crystal & symmetry & theory & remark & E_f [eV per atom] \\
\hline
NbRuRhAl & P4mm & PET-MAD-S 1.6 (machine-learned potential) & - & -0.7 \\
VMnF6 & R-3 & DFT (r2SCAN) & not the ground state & -3.1 \\
Ti4B2PSe & P-6m2 & DFT (PBEsol) & - & -0.9 \\
Sc6AlGaN2 & Fm-3m & rSCAN & doubtful: it includes the strain energy of another functional's geometry & -1.3 \\
MgMoAu2 & P4/mmm & DFT (PBEsol) & - & -0.1 \\
TiNb5 & C2/m & PET-OMat-S (machine-learned potential) & - & 0.0 \\
Pt4Pd6LiNi & I4/mmm & r2SCAN+rVV10 & - & -0.1 \\
Mg3HgSe4 & P-43m & PBEsol+D3 & doubtful: it includes the strain energy of another functional's geometry & -0.9 \\
RhCo3Al4 & P4/mmm & PET-OMat-S (machine-learned potential) & - & -0.7 \\
KCuS & Pnma & DFT (PBEsol) & - & -0.7 \\
TiFe2Co2Au & Imm2 & r2SCAN+rVV10 & doubtful & -0.2 \\
BaMgSi3 & I-4m2 & hybrid DFT (HSE06) & - & -0.1 \\
Zn4SSeTe2 & Amm2 & PET-OMat-S (machine-learned potential) & - & -0.6 \\
K2MgSnSe4 & I-4 & DFT (r2SCAN) & - & -1.1 \\
Sn3GeSi & R3m & DFT (LDA) & doubtful: it includes the strain energy of another functional's geometry & 0.1 \\
Ca2Pd3Al & R-3m & MACE-MPA-0 (machine-learned potential) & - & -0.8 \\
WCo5 & P-62m & PET-OMat-S (machine-learned potential) & - & 0.0 \\
HfWSSe3 & P3m1 & RPA@r2SCAN & - & -1.0 \\
Ga3PAsSb & C2221 & PET-OMAD-S (machine-learned potential) & - & -0.3 \\
Fe6Al3VSi2 & Cmmm & OFR2 & - & -0.5 \\
Ti4AgInN2 & P-6m2 & DFT (PBEsol) & - & -1.1 \\
ZrGe2 & Cmcm & DFT (PBEsol) & - & -0.7 \\
Y3LiAl3Ge2 & P-62m & r2SCAN+SOC & - & -0.7 \\
AsP3 & P-3m1 & optPBE-vdW & - & 0.0 \\